First-principles data

According to DFT (PBE), Ta6V3Ni3C2 (space group Imm2) has a formation energy of -0.40 eV atom⁻¹.